Computed values

## substitutional N at the O site in low-density amorphous InGaZnO4 (ρ = 5.24 g/cm³), where the host O had one 1.82 Å bond to Ga and two bonds to In of 2.15 and 2.19 Å
HSE06 (relaxed in HSE06) results
remark: a learned potential made the glass; not checked against measurements, and a related check on crystals missed; one site in one model
ΔE_rxn of O vacancy filling (½N2 reference, charge 0 → -1, E_F = E_C, negative when favored): 0.50 eV
ΔE_rxn of O vacancy filling (½N2 reference, charge +2 → -1, E_F = E_C, negative when favored): -0.51 eV

## slab model of the orthorhombic Pca21 HfO2 (011) surface (free-standing, 8 cation layers), P ∥ c, F⁻(ads) on the P+ face and substitutional F_O on the P− face, 1 of each per 37 Å² cell
r2SCAN+rVV10 results
remark: not checked against measurements
mean Bader charge of the cations in cation layer 7 from the face the polarization points toward: 2.68 e
mean Bader charge of the cations in cation layer 8 from the face the polarization points toward: 2.61 e

## alpha-cristobalite SiO2 (101) surface, single silanol coverage 4.9 /nm², reaction O-H* + InMe3 → O-InMe2* + CH4 (first ligand exchange), 1.63 nm² surface cell
transition-state theory on HSE06-D3(BJ)//r2SCAN+rVV10 results
remark: r2SCAN+rVV10 missed its lab check on barriers
log10 of the rate in s⁻¹ per unoccupied site for gas-phase reactant at 1 Torr crossing the barrier at 100 °C: 3.1
log10 of the rate in s⁻¹ per unoccupied site for gas-phase reactant at 1 Torr crossing the barrier at 200 °C: 2.4
log10 of the rate in s⁻¹ per unoccupied site for gas-phase reactant at 1 Torr crossing the barrier at 300 °C: 1.9
log10 of the rate in s⁻¹ per unoccupied site for gas-phase reactant at 1 Torr crossing the barrier at 400 °C: 1.6
base-10 logarithm of the rate constant (s⁻¹) at 100 °C, with the adsorbed state as the initial state: 4.2
base-10 logarithm of the rate constant (s⁻¹) at 200 °C, with the adsorbed state as the initial state: 5.8

## reaction Si(CH3)(OC(CF3)(CHC(CF3)(O)))* → hfac* + SiCH3* on Ru(0001), hfac: hexafluoroacetylacetonate
rev-vdW-DF2 results
breaking Si-O bond distance at the TS: 2.67 Å
abs(ν_imag) at the TS, rigid slab: 51 cm-1
net adsorbate charge at the transition state from Bader analysis: -0.76 e
ZPVE correction to the forward barrier height: -0.02 eV

## bare Mo(110), C atom (bonded to 2 H and 2 C; one of 2 alike) of intact adsorbed BuSH, coverage 0.89 per nm²
PBEsol ΔSCF on r2SCAN+rVV10 geometries results
remark: not checked against measurements; at best metastable, as a reacted form is lower; the hole is probably overscreened in this small cell; a charge-transfer final state, so the main line may lie higher
core-level C 1s binding-energy shift (relative to C bonded to 2 H and 2 C in gaseous BuSH, 1.52 and 1.53 Å from its heavy neighbours, after adding the adsorbate-free surface's work function): -0.89 eV